Calculated properties

[VASP (HSE06 single points, Freysoldt)] three-coordinate oxygen vacancy neighboring titanium and strontium in HfO₂ at a relative chemical potential Δμ(O) of −4.5 eV: correlation energy U = 0.988 eV, binding energy = 2.96 eV